a-InGaZnO4 model prepared by cooling at 3 K/ps, Ga atom (bonded to 4 O; 2.56 Å from the defect) at interstitial H (charge +1; as a hydroxyl; nearest metals Ga at 2.3 Å, Zn at 2.4 Å, Zn at 2.5 Å, Ga at 2.6 Å and Zn at 3.2 Å); HSE06 on r2SCAN geometries (remark: such values missed their lab check; a learned potential made the glass); quadrupole coupling C_Q of ⁷¹Ga 32.0 MHz